GaIr2Mn in Fm-3m | DFT-PBEsol | heat of formation: -0.30 eV per atom
HfVSn in I4/mmm | DFT-PBEsol | heat of formation: -0.23 eV per atom
CdSbI in P21/m | rVV10 | heat of formation: -0.43 eV per atom
ordered Sn0.8Ge0.2Se in R-3m | MACE-MPA-0 (machine-learned potential) | heat of formation: -0.39 eV per atom
MgLa2GaN in P4/mmm | hybrid DFT (HSE06) | heat of formation: -0.80 eV per atom
Ag2IrHf in P4/mmm | PET-OMAD-S (machine-learned potential) | heat of formation: -0.22 eV per atom
PbSn4Si3 in R3m | hybrid DFT (HSE06) | heat of formation: 0.25 eV per atom
SnHf2S4Se2 in P-3m1 | vdW-DF | heat of formation: -1.36 eV per atom